DFT results

beta-Si$_{3}$N$_{4}$, $\mathrm{Mg_{Si}}$ center, charge -1, Cs symmetry, local vibrational mode: the 3rd highest of 3, mostly of atoms other than the defect's Mg, in a phonon gap / RPBE at r²SCAN's lattice (remark: its lab check passed, but had no case like this; may lie within the host's longitudinal optical band) / harmonic wavenumber: 763 cm-1
(101) surface of α-cristobalite SiO$_{2}$ with 4.9 Q³ silanols/nm², band of the bend of CH bonded to two C and Ru (mixed with the C-C stretch of CH bonded to two C and Ru; wag of CH2 bonded to two C; the 2nd highest in wavenumber of 5 such; one mode per cell) at the reacting site after the step O-H* + Ru(EtCp)(dmpd) → O-Ru(EtCp)* + Hdmpd (dmpd = 2,4-dimethylpentadienyl), 1.6 nm² cell / DFT (PBEsol) (remark: such values missed their lab check in r2SCAN+rVV10; the product may have lower forms) / harmonic wavenumber: 1290 cm-1
Si(100)-(2×1), with one H on each dimer atom, band of the wag of CH2 bonded to C and N (mixed with the umbrella of CH3 bonded to C; one mode per cell) at the reacting site after the step Si-H* + Hf(NEtMe)4 → Si-NEtMe* + HfH(NEtMe)3, 1.2 nm² cell / DFT (PBEsol) (remark: the product may have lower forms) / harmonic wavenumber: 1315 cm-1
monoclinic HfO2 (P21/c), Ti on Hf's site next to interstitial N, charge +3, C1 symmetry, local vibrational mode: the highest of 2 / PBEsol at r²SCAN's lattice (remark: its lab check passed, but had no case like this; the structure may be metastable in r2SCAN) / harmonic wavenumber (96-site cell): 975 cm-1